mBEEF run on GeF4 (germanium tetrafluoride) (C2/c) finished: calculated band gap = 6.56 eV